Computed values

We ran rev-vdW-DF2 on outward B diffusion at Ru(101̄0) (1.4 at./nm² of B, subsurface-to-surface migration between the most stable sites, starting depth up to 2.15 Å) (remark: not checked against measurements; a host atom moved far off its site) and found that its zero-point-exclusive overall barrier height is 0.80 eV, its ΔZPE‡ is -0.02 eV and its ν0(300 °C) is 6.7e+12 s⁻¹.

We ran rev-vdW-DF2//r2SCAN+rVV10 on the reaction Zr(CH3CN)2* + 4 F* → Zr vacancy + ZrF4(CH3CN)2(g) at a top Zr atom (originally bonded to 6 F; already out on the surface, 6.4 Å from its lattice site) on fluorinated monoclinic ZrO2(-111), with 18.0 F per nm² (in a rebuilt form of the surface, 1.33 nm² cell) (remark: not checked against measurements; a state may be metastable; includes a rearrangement of the surface; the surface has many rebuilt forms, and lower ones may exist; the surface is metastable, as it has a lower form) and found that its E_des of the etch product is 3.37 eV.

We ran r2SCAN+rVV10//rev-vdW-DF2 on cleavage of iodine from surface-bound MoOI₄, with MoOI₃ and I both staying adsorbed, on Mo₅Si₃(110) terminated by silicon (remark: this method puts whole depositions too far uphill) and found that its energy change of the surface reaction, each species adsorbed on its own is -1.35 eV.

When a Ga atom (bonded to 4 O; 3.88 Å from the defect) at an O vacancy with one H 2.6 Å away (charge -1; as H on metal; the missing O was bonded to 3 In; the metals nearest to the vacant site are In at 1.5 Å, In at 2.0 Å, In at 2.3 Å, Ga at 3.1 Å and Zn at 3.2 Å) in amorphous oxide with a metal composition of In:Ga:Zn = 2:3:1 is calculated with r2SCAN (remark: not checked against measurements; a learned potential made the glass; metals trap two of the electrons, and in HSE06 such forms are almost never as stable as charge +1; without the cell's charged background, about 0.2 eV higher per unit of positive charge; with the core hole its sign may differ), the initial-state gallium 1s core-electron binding energy minus its mean value in the film without defects is -0.14 eV and the initial-state Ga 1s core-level shift (CLS) from the same atom's binding energy in the pristine structure is 0.04 eV.

When polar orthorhombic (Pca21) ZrO2 with La on 6.25% of the cation sites and compensating vacancies on 1.56% of the O sites (clamped to the polar phase's (001) plane at 0% biaxial strain, in its own lowest orientation, one quasi-random Zr30La2O63 cell) is calculated with r2SCAN+rVV10 (remark: not checked against measurements), the pseudocubic lattice parameter, shortest axis is 5.087 Å, the length of the middle pseudocubic axis is 5.129 Å and the long-axis lattice parameter of the pseudocubic cell is 5.300 Å.

When the surface step Rh(C₂H₄)₂(ads) → Rh(C₂H₄)(ads) + C₂H₄(ads) on Al/Rh-terminated RhAl(110) with a preadsorbed Al(CH₃) coverage of 4.0 nm⁻² (surface cell area 1.01 nm²) is calculated with RPBE//rev-vdW-DF2 (remark: this method puts whole depositions too far uphill; an adsorbed state may be short-lived; the layer rearranges into a lower form than its reference), the energy change of the surface reaction, each species adsorbed on its own is -1.02 eV.

When an O atom (bonded to 4 In; 2.88 Å from the defect) at an O vacancy (charge 0; the missing O was bonded to 4 In; nearest metals In at 1.7 Å, In at 2.2 Å, In at 2.3 Å, In at 2.6 Å and In at 3.8 Å) in In₂O₃ in the amorphous phase is calculated with LAK on r2SCAN geometries (remark: such values missed their lab check; a learned potential made the glass; it may ionize in a larger cell; includes a lasting rearrangement of the glass), the nuclear quadrupole coupling constant C_Q of ¹⁷O is 1.90 MHz.

When gaseous SiMe3(OiPr) (name: isopropoxytrimethylsilane) is calculated with CCSD(T)//ωB97X-D3(BJ) (remark: not checked against measurements), the vertical IE is 9.73 eV and the IP_ad is 9.18 eV.

When the gas-phase protolysis Ta(CH3)2(NH2)Cl2 + NH3 → Ta(CH3)(NH2)2Cl2 + CH4 is calculated with ωB97X-D3(BJ), the entropy of reaction at 298 K and 1 bar is -13.7 J/(mol K) and the reaction zero-point energy change ΔE_ZPE is 3.0 kJ mol⁻¹.

We ran transition-state theory on RPBE with r2SCAN+rVV10's prefactor on a single Pt adatom at an A step (with a square microfacet) of Ag(111) (remark: the same calculation in r2SCAN+rVV10 missed its lab check on barriers; the adatom is metastable, as it's lower once it enters or rearranges the surface; the prefactor is assumed, and may be tenfold off; only a scale, as the barrier is under 3 kT) and found that its rate constant k(100 °C) per path for descent of the step by the exchange mechanism is 7.7e+10 s⁻¹, its rate constant k(250 °C) per path for descent of the step by the exchange mechanism is 1.7e+11 s⁻¹ and its rate constant k(400 °C) per path for descent of the step by the exchange mechanism is 2.7e+11 s⁻¹.

When Zn_2 on clean TiN(100) (best structure from the search, no reaction with the substrate) is calculated with PBEsol (remark: the same calculation in r2SCAN+rVV10 missed its lab check), the energy released per atom when isolated adatoms aggregate into the cluster (positive if exothermic) is 0.19 eV, the dissociation energy for loss of one atom as an isolated adatom is 0.38 eV, the E_form per atom (vs. bulk metal) is 1.08 eV and the per-atom atomization energy of the supported cluster, to free atoms and the bare surface is 0.51 eV.

We ran DLPNO-CCSD(T)/CBS//B3LYP-D4 plus ωB97M-V/SMD solvation on the aqueous cleavage of the Si-C bond of SiF3-CH=CH2 (a cluster model of a low-k film, as made or after a plasma) by water (3 additional explicit water molecules, pure water, associative mechanism) (remark: this method missed its lab check) and found that its ΔG‡(25 °C, largest rise from reactants or any earlier minimum) is 134.1 kJ mol⁻¹ and its log10 of the per-bond transition state theory rate in s⁻¹ at 25 °C in pure H2O is -10.7.

When the gas-phase abstraction Ti(CH3CH(CH3)O)4 + H → Ti(CH3CH(CH2)O)(CH3CH(CH3)O)3 + H2 is calculated with transition-state theory with Eckart tunneling on ωB97M-V//ωB97X-D3(BJ) (remark: not checked against measurements), the log10 of the bimolecular rate constant in cm³/(molecule·s) at 100 °C (high-pressure limit) is -16.4, the log10 of the bimolecular rate constant in cm³/(molecule·s) at 200 °C (high-pressure limit) is -15.2, the log10 of the bimolecular rate constant in cm³/(molecule·s) at 300 °C (high-pressure limit) is -14.4 and the log10 of the bimolecular rate constant in cm³/(molecule·s) at 400 °C (high-pressure limit) is -13.8.

We ran RPBE on r2SCAN geometries on interstitial Nb in amorphous TaC (inserted into the largest voids, then relaxed, average over sites) (remark: the same calculation in r2SCAN missed its lab check; a learned potential made the glass; an estimate, as the glass settled further at some sites; the glass settled further at some sites; other atoms move most in some hops; single hops understate the barrier to diffusion) and found that its E_sol at the saddle point of the easiest hop, referenced to bulk Nb is 0.83 eV.

When Cu diffusion along the Σ11 (113)[1-10] symmetric tilt grain boundary in fcc Ir is calculated with RPBE (remark: the same calculation in r2SCAN missed its lab check), the activation energy for migration of the Cu–vacancy pair on Ir sites along [11̄0] is 1.23 eV and the activation energy for migration of the Cu–vacancy pair on Ir sites along [332̄] is 2.25 eV.

We ran LAK + Landauer transport on Sn substituting for Ru at the Σ3 (111)[1-10] symmetric tilt grain boundary in CsCl-type RuAl (1.62 solute atoms per nm²) (remark: the same calculation in r2SCAN missed its lab check on pure metals' clean boundaries; the solute hardly binds there; the solute's site lies off the boundary plane; may not be converged) and found that its added area-specific resistance vs. the undoped boundary is 0.29 fΩ m², its area-specific resistance is 1.82 fΩ m², its mean electron reflectivity is 71.6 % and its Landauer–Büttiker conductance per unit area is 0.3935 ×10¹⁵ S/m².

When a Sc substitutional on Si in palladium silicide (Pd₂Si) (P6̄2m) (lowest-energy inequivalent site) is calculated with RPBE on r2SCAN geometries (remark: not checked against measurements), the solution energy of Sc relative to bulk Sc and bulk Si is -0.28 eV.

When a Ca substitutional on Ga in wurtzite gallium nitride (P6₃mc) (charge state 0, total spin 1/2, point group approx. Cs) is calculated with HSE06, the total spin-up minus spin-down population of the Ca atoms is 0.04 electrons, the total spin-up minus spin-down population of the Ga atoms is -0.02 electrons and the total spin-up minus spin-down population of the N atoms is 0.98 electrons.

When a self-supporting film (orientation (100), thickness 1.41 nm) of trimolybdenum silicide (Mo₃Si) (Pm3̄n) (11-atomic-layer film at 300 K, mixed Mo–Si termination at each surface, current flow along the less conducting <100> direction in the film plane, from atomic-sphere projection weights) is calculated with r2SCAN, the layer-resolved ballistic conductance fraction (layer 7 from the top, mixed Mo–Si plane) is 8.1 %, the fraction of the ballistic conductance carried by layer 8 from the top (Mo) is 4.8 %, the layer-resolved ballistic conductance fraction (layer 9 from the top, mixed Mo–Si plane) is 12.8 %, the fraction of the ballistic conductance carried by layer 10 from the top (Mo) is 9.0 % and the layer-resolved ballistic conductance fraction (layer 11 from the top, mixed Mo–Si plane) is 15.4 %.

We ran HISS on Al on Si's site next to Ga on Si's site in diamond cubic Si (Fd-3m) (net spin 0 μB at charge 0 and 1 μB at charge -1) (remark: this method missed its lab check) and found that its trap level Et − Ev (0/-) is 0.64 eV and its trap depth Ec − Et (0/-) is 0.78 eV.

We ran r2SCAN on a Si substitutional on N in Al₇BN₈ (Cm) (ordered alloy structure, 2a position with a local environment of 1 B and 3 Al, site–neighbour distances averaging 1.83 Å) and found that its nearest-neighbor Si-B distance (charge state 0) is 1.93 Å, its magnitude of the Si displacement from its lattice site for defect charge 0 is 0.07 Å, its nearest-neighbor Si-B distance (charge state -1) is 1.94 Å and its magnitude of the Si displacement from its lattice site for defect charge -1 is 0.03 Å.

When Al(C5H7O2)3(cr) (molecular solid, space group: P21/c, formula units per primitive cell: 4) is calculated with r2SCAN+rVV10//rev-vdW-DF2 (remark: the same calculation in rev-vdW-DF2 missed its lab check on differences between like compounds; melting and decomposition are ignored), the log10 of the vapor pressure in Pa at 25 °C is -5.3, the log10 of the vapor pressure in Pa at 75 °C is -1.7, the log10 of the vapor pressure in Pa at 125 °C is 1.0 and the log10 of the vapor pressure in Pa at 175 °C is 3.0.

We ran rev-vdW-DF2 on r2SCAN+rVV10 geometries on one NO molecule on free-standing monolayer h-BN with a ten-atom, two-ring pore whose 8 edge atoms are each terminated by one H (at the saddle point for crossing the sheet, with one of the relaxed defect's two inequivalent sides defined as upper) and found that its total m_spin is 1 μB.

When interstitial Ar in WC (P-6m2) (most stable site, Ar takes a site of C and pushes that atom out, Ar next to 6 W and 9 C, host C displaced off the lattice sites) is calculated with r2SCAN, the minimum Ar-W distance is 2.36 Å, the minimum Ar-C distance is 2.81 Å and the off-centre distance of argon from the closest ideal carbon site (vacated) is 0.07 Å.